DFT results

Q: What does r2SCAN+rVV10 give for the Pt$_{2}$LaGe (001) surface [Cmcm, no. 63] (12.5 Å film)?
A: The E$_{vac}$ − E$_{F}$ is 3.56 eV.